YC (yttrium monocarbide) (space group #166), on the lattice of YB / OFR2 / density of states N(E) averaged over approximately EF ± 0.2 eV 0.496 states/eV per atom / Fermi velocity averaged over the Fermi surface 4.196 10⁵ m/s
MoNi2Al3 (space group #123) / WC / density of states N(E) averaged over approximately EF ± 0.2 eV 0.470 states/eV per atom